DFT results

formula, functional, "dTS(I-Si), breaking bond [Å]", magnitude of the imaginary frequency at the transition state in the rigid-slab approximation [cm⁻¹], Bader charge on the adsorbate in the transition state (net) [e], zero-point energy correction to the forward activation energy [eV]
the reaction cyclo[CH(SiI)CHCHCHCH]* → cyclo[CH(Si)CHCHCHCH]* + I* on Si-terminated ZrSi2(021) (axes c < a < b), rev-vdW-DF2, 2.93, 30, -0.44, -0.01